Computed values

1. Mo3Si in Pm-3n, O trapped at a vacancy of Mo, O next to 1 Si and 2 Mo: r2SCAN energy quantum of the softest of the three localised oxygen vibrations with the host held fixed 42 meV, ħω_2 of O in the frozen host (ω_1 ≤ ω_2 ≤ ω_3) 47 meV, highest vibrational mode energy ħω of O (host atoms fixed) 63 meV
2. amorphous phase of In-Ga-Zn-O with 1:1:4 cation stoichiometry, O atom (bonded to 4 Zn; to 3 Zn without the defect; 2.82 Å from the defect) at an O vacancy holding one H (charge -1; as H on metal; the missing O was bonded to 1 In and 3 Zn; nearest metals Zn at 1.6 Å, Zn at 1.8 Å, In at 2.0 Å, Zn at 2.1 Å and Zn at 3.5 Å): r2SCAN (remark: not checked against measurements; a learned potential made the glass; it may ionize in a larger cell; metals trap two of the electrons, and in HSE06 such forms are almost never as stable as charge +1; without the cell's charged background, about 0.2 eV higher per unit of positive charge; with the core hole its sign may differ) O 1s binding energy shift in the initial-state approximation, relative to the O mean in the pristine film -0.20 eV, initial-state ΔBE(O 1s) vs. the same atom without the defect 0.14 eV
3. α-cristobalite SiO2(101) surface with 4.9 single silanols/nm², etch step (*O)Si(OH)3 + HF(g) → *OH + SiF(OH)3(g) (HF breaking the last Si-O back bond; once the site has reacted with 2 H2O), 1.63 nm² cell: r²SCAN+rVV10 E_HOMO − E_vac of the slab before reaction -8.26 eV, lowest unoccupied orbital energy of the initial slab on the absolute vacuum scale -1.62 eV, change in outward dipole moment per cell from the initial surface to the transition state -0.09 e Å
4. charge-compensated Yb-doped tetragonal ZrO2 (P42/nmc) with Yb on 6.25% of cation sites and vacancies on 1.56% of O sites, stress-free, one quasi-random Zr30Yb2O63 cell: HSE06 (remark: not checked against measurements) minimum pseudocubic lattice parameter 5.088 angstrom, intermediate pseudocubic lattice parameter 5.092 angstrom, longest pseudocubic axis 5.178 angstrom
5. an O vacancy holding one H in amorphous In-Ga oxide (In:Ga = 3:1), charge -1, with H bonded to Ga at 1.76 Å, In at 2.05 Å, and 2.72 Å from the nearest O: r2SCAN (remark: a learned potential made the glass; this method's wavenumbers just missed their lab check) largest harmonic wavenumber of the hydrogen vibrations 1216 cm⁻¹, net atomic charge of H from Bader analysis -0.49 e
6. uncovered (110) face of molybdenum, Ta atom (bonded to 5 N, and to 4 Mo of the surface) of intact adsorbed Ta(NMe2)5, coverage 0.89 per nm²: RPBE ΔSCF on r²SCAN+rVV10 geometries (remark: not checked against measurements; partly dissociated, with a bond stretched by over 18%; at best metastable, as a reacted form is lower; less sure for a transition metal in a compound) core-level Ta 4f7/2 binding-energy shift (relative to Ta bonded to 5 N in gaseous Ta(NMe2)5, after adding the adsorbate-free surface's work function) -0.93 eV
7. antiparallel WSe2/MoSe2 van der Waals bilayer with stacking sequence AbA/CbC (bottom layer first), sites lettered from the bottom, anions in capitals, strained to a common lattice, doped by two symmetric gates, carriers at 300 K, atoms held fixed: LDA (remark: not checked against measurements) layer-resolved hole fraction (layer 1 from the bottom, n_h = 3×10¹³ cm⁻²) 0.59, layer-resolved hole fraction (layer 2 from the bottom, n_h = 3×10¹³ cm⁻²) 0.41, layer-resolved hole fraction (layer 1 from the bottom, n_h = 1×10¹³ cm⁻²) 0.61, layer-resolved hole fraction (layer 2 from the bottom, n_h = 1×10¹³ cm⁻²) 0.39, layer-resolved hole fraction (layer 1 from the bottom, n_h = 0.3×10¹³ cm⁻²) 0.62, layer-resolved hole fraction (layer 2 from the bottom, n_h = 0.3×10¹³ cm⁻²) 0.38
8. gas-phase reaction Al(iPr-amd)Cl2 → AlHCl2 + CH3CH(CH3)NC(CH3)NC(CH3)CH3, iPr-amd: N,N'-diisopropylacetamidinate: PBE0-D3(BJ) (remark: a bond opens before this saddle, over an unknown barrier) imaginary frequency of the transition state (magnitude) 380 cm⁻¹, r(C···H) of the scissile bond in the transition structure 1.768 angstrom, r(Al···N) of the scissile bond in the transition structure 3.035 angstrom, d_TS(Al-H), forming bond 1.622 angstrom
9. the aqueous cleavage of the Si-O bond of Si(OH)3-OH by HF2⁻, 1 further explicit water, etchant at 1 mol/L, associative path: PBE0-D3(BJ)/SMD//B3LYP-D4 (remark: this method missed its lab check; with so few waters the separated reactants lie too high, so the etchant seems too reactive) Gibbs energy of activation at 25 °C taken as the largest increase from the reactants or any preceding minimum 42.9 kJ mol⁻¹, log10(k_Eyring/s⁻¹) per bond at 25 °C with 1 mol/L etchant 5.3
10. C2 adsorbed on Al-terminated RuAl(100): RPBE//rev-vdW-DF2 (remark: the same calculation in rev-vdW-DF2 missed its lab check) formation energy relative to CH4(g) and H2(g) 4.44 eV
11. Cr(acac)3 adsorbed on hydroxylated α-Al2O3(0001), with 15.3 bridging OH per nm², coverage 0.73 per nm², intact: r²SCAN+rVV10 deformation energy of the surface 0.15 eV, adsorbate deformation energy 0.43 eV, interaction energy between the deformed adsorbate and the deformed surface -1.55 eV, adsorption energy contribution from nonlocal vdW correlation -0.85 eV
12. Ge-I, (H_i–H_i) defect complex, in its lowest form at each charge: DD-r²SCAN lowest eigenvalue of the elastic dipole tensor in charge state 0 (positive for lattice expansion) 2.8 eV, intermediate eigenvalue of the elastic dipole tensor in charge state 0 (positive for lattice expansion) 3.1 eV, maximum eigenvalue of the elastic dipole tensor P_ij for q = 0 (positive = expansive) 3.1 eV
13. wurtzite CoO(0001) with 5.7 bridging OH per nm² (a model of cobalt's native oxide), tricarbonyl(trimethylenemethane)ruthenium adsorbed on a full inhibitor layer of acetic acid (bound by AcOH + OH* → C2H3O2* + H2O; 5.7 per nm²), less one molecule per cell,, 1.40 nm² cell: r²SCAN+rVV10 (remark: not checked against measurements) adsorption energy of the intact molecule, negative when bound -0.72 eV
14. 5-layer-thick WSe2 film stacked AbA-BcB-AbA-BaB-AbA, sites lettered from the bottom, anions in capitals: r²SCAN+rVV10 (remark: not checked against measurements) energy of the conduction band bottom at 0.53 of the Γ-to-K line with the top-side vacuum level set to zero -3.828 eV, projected weight of the lowest-energy conduction band state on layer 1 from the bottom 4 %, projected weight of the lowest-energy conduction band state on layer 2 from the bottom 12 %, projected weight of the lowest-energy conduction band state on layer 3 from the bottom 33 %, projected weight of the lowest-energy conduction band state on layer 4 from the bottom 36 %, projected weight of the lowest-energy conduction band state on layer 5 from the bottom 15 %
15. amorphous phase of In-Ga-Zn-O with 5:1:6 cation stoichiometry, In atom (bonded to 5 O; 3.53 Å from the defect) at an O vacancy holding one H (charge -1; as H on metal; the missing O was bonded to 2 In and 2 Zn; nearest metals Zn at 1.8 Å, In at 2.0 Å, Zn at 2.3 Å, In at 2.7 Å and In at 3.7 Å): r2SCAN (remark: not checked against measurements; a learned potential made the glass; it may ionize in a larger cell; metals trap two of the electrons, and in HSE06 such forms are almost never as stable as charge +1; without the cell's charged background, about 0.2 eV higher per unit of positive charge; with the core hole its sign may differ) In 1s binding energy shift in the initial-state approximation, relative to the In mean in the pristine film 0.12 eV, initial-state ΔBE(In 1s) vs. the same atom without the defect 0.15 eV
16. a-Si:H with 10 at.% H (H12Si108 model), reaction Si-H + HF → Si-F + H2 of one molecule with one Si-H bond, at one 1.5 Å bond picked as typical, with the attacked Si bonded to H at 1.50, Si at 2.35, Si at 2.36 and Si at 2.36 Å, and the leaving H to 1 Si: r²SCAN+rVV10 (remark: a learned potential made the glass; some cells of the glass have a lower form) ZPE correction to the energy of the unreacted molecule next to the bond (relative to the free gas and bare glass) 0.02 eV, zero-point energy correction to the transition-state energy relative to the free gas and the empty glass -0.04 eV, zero-point energy correction to the energy of reaction (from the gas-phase molecule and the empty glass, with the by-product released as free gas) -0.12 eV
17. 4-formula-unit SrTiO3 perovskite supercell with 1 Y substituted for Ti and 1 F for O, lowest arrangement found, stress-free, space group P1: HSE06 on r²SCAN+rVV10 geometries (remark: not checked against measurements) computed band gap 3.82 eV
18. NiSi2 in Fm-3m, free-standing 1.55 nm thick (111) film, 15 atomic layers, both faces Si-terminated and cut 0.78 Å above the next Ni layer, 300 K, current along [10-1]: RPBE on rescaled r²SCAN geometries (remark: not checked against measurements) Sharvin conductance per unit width 10.1 G₀/nm, specific ballistic conductance G_b/A 0.496 ×10¹⁵ S/m², (G_bal/A)/(G_bal/A)_bulk 0.833, fraction of bulk conductivity at the same constant scattering time 0.676
19. surface reaction RhI3_ads → RhI2_ads + I_ads on single-crystal Rh(111): harmonic transition-state theory on r²SCAN+rVV10//rev-vdW-DF2 (remark: the same calculation in rev-vdW-DF2 missed its lab check on barriers; the slab's lower magnetic state isn't used) decadic logarithm of the forward rate coefficient in s⁻¹ at 200 °C 9.8, decadic logarithm of the forward rate coefficient in s⁻¹ at 300 °C 10.3, decadic logarithm of the forward rate coefficient in s⁻¹ at 400 °C 10.6, log10 of the backward rate constant in site⁻¹ s⁻¹ at 300 °C and unit coverages 9.9, log10 of the reaction probability per gas-surface collision at 300 °C 0.0
20. the aqueous cleavage of the Si-C bond of SiF3-CH3 (a cluster model of a low-k organosilicate) by HF2⁻, 6 further explicit waters, etchant at 1 mol/L, associative path: ωB97M-V/C-PCM//B3LYP-D4 (remark: this method missed its lab check) Gibbs energy of activation at 25 °C taken as the largest increase from the reactants or any preceding minimum 117.2 kJ mol⁻¹, log10(k_Eyring/s⁻¹) per bond at 25 °C with 1 mol/L etchant -7.7
21. hydroxylated monoclinic ZrO2(-111) with 4.5 bridging OH nm⁻², reaction C6H11O* + H* → C6H12O at a full inhibitor layer of 3-hexyne (bound by hexyne + H* → C6H11*; 3.0 per nm²), 1.33 nm² cell: transition-state theory on HSE06-D3(BJ)//r²SCAN+rVV10 (remark: r2SCAN+rVV10 missed its lab check on layers' densities and losses; the loss may only thin the layer) log10 of the net rate per site in s⁻¹ at 150 °C, ignoring competing reactions -7.6, log10 of the net rate per site in s⁻¹ at 250 °C, ignoring competing reactions -2.5, log10 of the net rate per site in s⁻¹ at 350 °C, ignoring competing reactions 1.0, log10 of the net rate per site in s⁻¹ at 450 °C, ignoring competing reactions 3.4
22. methyl-terminated OSG (SiCOH) with Me/Si ≈ 0.33 (Si30C10O55H30 cell), one NO molecule, at one cell's bottleneck, centred 1.66 Å from the nearest atom of the undisturbed glass, closest contact N to H 2.18 Å, at the transition state: r²SCAN+rVV10 (remark: the glass is a bond-switching model; the search can miss sites where the gas takes an electron or reacts; the barrier is only a lower bound for its path; the top is approximate, as no saddle converged) q_Bader(molecule) -0.03 e, on-molecule spin as a fraction of the free-molecule spin (S/S_free) 0.97, internuclear distance of the molecule's bond 1.166 angstrom, maximum displacement magnitude among the glass matrix atoms 1.60 angstrom, distortion energy of the glass matrix 0.32 eV
23. the gas-phase dissociative electron attachment e⁻ + SbOF2 → SbF2⁻ + O: B2GP-PLYP-D3(BJ)//ωB97X-D3(BJ) (remark: not checked against measurements) thermochemical threshold at 0 K 1.75 eV
24. polar orthorhombic Pca2_1 phase of HfO2 with 12.5% of its cations replaced by Al clustered on neighbouring sites and 3.12% of its O sites vacant for charge compensation, stress-free, Hf28Al4O62 cell, uniform polarization reversal with the polar and spacer layers swapping roles: r2SCAN (remark: not checked against measurements) ferroelectric switching barrier 61.3 meV per formula unit, ΔE between final and initial polarization states, E_final − E_initial, with dopants kept on their original sites 37.5 meV per formula unit, spontaneous polarization P_s (half the switched charge along c) 41.4 μC/cm2
25. bare, unpassivated (10-10) AlN, O atom (in CHO2; bonded to C, and to Al of the surface; one of 2 alike) of reacted HCOOH (split into CHO2 (on Al) and H (on N)), coverage 1.08 per nm²: r²SCAN on r²SCAN+rVV10 geometries (remark: other products may be lower; less sure, as electrons probably drifted into a level that the hole pulls down) q_Bader(O) with the core hole (hole charge included) -0.76 e, increase in the adsorbate's Bader electron population with the core hole (an overestimate of the charge transfer) 0.24
26. wurtzite GaN with Sc on 66.7% of the cation sites, stress-free, one quasi-random Sc32Ga16N48 cell: HSE06 (remark: the same calculation in r2SCAN+rVV10 missed its lab check) ε∞ (E ⊥ c) 5.74, ion-clamped dielectric constant parallel to c 6.19
27. amorphous InGaZnO4 with a low mass density of 5.24 g cm⁻³, O atom (bonded to 2 In and 1 Zn; 3.51 Å from the defect) at an O vacancy holding one H (charge +1; as H on metal; the missing O was bonded to 1 In, 1 Ga and 1 Zn; nearest metals Ga at 1.5 Å, Zn at 2.4 Å, In at 3.3 Å, Zn at 3.4 Å and Zn at 3.4 Å): HSE06 on r²SCAN geometries (remark: such values missed their lab check; a learned potential made the glass) ¹⁷O quadrupolar coupling constant C_Q 3.95 MHz
28. interstitial Mg atom in organosilicate glass (SiCOH) with CH3:Si = 1:1, charge 0, mean over cells' lowest sites: PBEsol on r²SCAN geometries (remark: not checked against measurements; the glass is a bond-switching model) solution energy referenced to bulk Mg 1.15 eV, solution energy (atomic Mg reference) -0.57 eV
29. IrAl in Pm-3m, slip by [001] on (110), under 2% tensile biaxial strain in the plane: r2SCAN magnitude of the slip displacement vector 3.054 angstrom
30. HfO2:Cd (Pca2₁, 6.25% cation-site substitution, 3.12% of O sites vacant for charge balance), stress-free, one quasi-random Hf30Cd2O62 cell, uniform polarization reversal with oxygen crossing the cation planes, through Pbcm: r2SCAN (remark: not checked against measurements) ferroelectric switching barrier 165.0 meV per formula unit, ΔE between final and initial polarization states, E_final − E_initial, with dopants kept on their original sites 0.1 meV per formula unit, spontaneous polarization P_s (half the switched charge along c) 64.7 μC/cm2
31. sinoite (Si2N2O), point defect Cr_Si, in its lowest form at each charge: HSE06 (remark: the supercell may bias an open shell's anisotropy; not checked against measurements) formation energy change ΔE_form at the VBM for defect charge -2 and a -1.5% hydrostatic change in cell volume 208 meV, formation energy change ΔE_form at the VBM for defect charge -2 and a +1.5% hydrostatic change in cell volume -212 meV, formation energy at -2% (001) biaxial strain relative to the unstrained crystal, charge state -2, Fermi level at the valence band maximum 510 meV, formation energy at +2% (001) biaxial strain relative to the unstrained crystal, charge state -2, Fermi level at the valence band maximum -569 meV, ΔE_f (q = -2, E_F = E_VBM) at -1% strain under uniaxial stress along [100] 126 meV, ΔE_f (q = -2, E_F = E_VBM) at +1% strain under uniaxial stress along [100] -145 meV
32. gaseous Mo(CO), name: carbonylmolybdenum: ωB97M-V//ωB97X-D3(BJ) spin-state electronic energy gap (septet minus quintet) 0.21 eV